DFT results

LAK on r2SCAN geometries predicts that an In atom (bonded to 6 O; 3.83 Å from the defect) at an O vacancy with one H 3.4 Å away (charge -1; as H on metal; the missing O was bonded to 1 In, 1 Ga and 2 Zn; the metals nearest to the vacant site are In at 1.4 Å, In at 2.1 Å, In at 2.1 Å, Zn at 3.0 Å and Ga at 3.4 Å) in In-Ga-Zn oxide (amorphous, 4:2:3 metal atomic ratio) (remark: such values missed their lab check, which had only other elements; a learned potential made the glass; metals trap two of the electrons, and in HSE06 such forms are almost never as stable as charge +1) has a C_Q (e²qQ/h) of ¹¹⁵In of -271 MHz.

HSE06 on r2SCAN geometries gives an In atom (bonded to 5 O; 3.75 Å from the defect) at an O vacancy (charge 0; the missing O was bonded to 4 Zn; nearest metals Zn at 1.6 Å, Zn at 1.7 Å, Zn at 1.8 Å, Zn at 2.0 Å and Zn at 3.4 Å) in amorphous In-Zn-O with In:Zn = 1:5 (remark: such values missed their lab check, which had only other elements; a learned potential made the glass) a C_Q (e²qQ/h) of ¹¹⁵In of 252 MHz.

HSE06 on r2SCAN geometries predicts that an In atom (bonded to 5 O; 2.68 Å from the defect) at interstitial H (charge +1; as a hydroxyl; nearest metals Zn at 2.3 Å, Ga at 2.5 Å, Zn at 2.5 Å, In at 2.7 Å and Ga at 2.9 Å) in In-Ga-Zn oxide (amorphous, 2:1:2 metal atomic ratio) (remark: such values missed their lab check, which had only other elements; a learned potential made the glass) has a C_Q (e²qQ/h) of ¹¹⁵In of -165 MHz.

r2SCAN with semicore states predicts that an In atom (bonded to 5 O at 2.07 to 2.27 Å) in In-Ga-Zn oxide (amorphous, 10:1:1 metal atomic ratio) (defect-free, melt-quenched sample 6) (remark: such values missed their lab check, which had only other elements; a learned potential made the glass; the sign means little, as η is near 1) has a C_Q (e²qQ/h) of ¹¹⁵In of -94 MHz.

r2SCAN with semicore states gives an In atom (bonded to 6 O at 2.08 to 2.41 Å) in amorphous In-Zn-O with In:Zn = 2:1 (defect-free, melt-quenched sample 4) (remark: such values missed their lab check, which had only other elements; a learned potential made the glass) a C_Q (e²qQ/h) of ¹¹⁵In of 267 MHz.

DFT (r2SCAN) gives an In atom (bonded to 6 O; 3.93 Å from the defect) at interstitial H (charge -1; as a hydroxyl; nearest metals Ga at 2.5 Å, Ga at 2.5 Å, Ga at 2.8 Å, In at 2.8 Å and In at 3.0 Å) in In-Ga-Zn oxide (amorphous, 1:2:1 metal atomic ratio) (remark: such values missed their lab check, which had only other elements; a learned potential made the glass; it may ionize in a larger cell; metals trap two of the electrons, and in HSE06 such forms are almost never as stable as charge +1; includes a lasting rearrangement of the glass) a C_Q (e²qQ/h) of ¹¹⁵In of -195 MHz and an EFG asymmetry parameter η of 0.32.

DFT (r2SCAN) predicts that an In atom (bonded to 6 O; 3.75 Å from the defect) at interstitial H (charge -1; as H on metal; nearest metals Zn at 1.7 Å, In at 1.9 Å, In at 2.2 Å, In at 2.8 Å and In at 3.2 Å) in In-Ga-Zn oxide (amorphous, 3:1:2 metal atomic ratio) (remark: such values missed their lab check, which had only other elements; a learned potential made the glass; usually not the lowest form at this charge) has a C_Q (e²qQ/h) of ¹¹⁵In of -203 MHz and an EFG asymmetry parameter η of 0.29.

HSE06 on r2SCAN geometries predicts that an In atom (neighbours O at 2.05, 2.11, 2.18, 2.20, 2.26 and 2.58 Å; nearest metal Ga at 3.11 Å; 2.55 Å from the defect) at interstitial H (charge +1; as a hydroxyl; nearest metals In at 2.5 Å, In at 2.6 Å, Ga at 2.6 Å, In at 3.0 Å and In at 3.3 Å) in amorphous In-Ga-O with In:Ga = 2:1 (remark: such values missed their lab check, which had only other elements; a learned potential made the glass) has a C_Q (e²qQ/h) of ¹¹⁵In of 132 MHz and an EFG asymmetry parameter η of 0.59.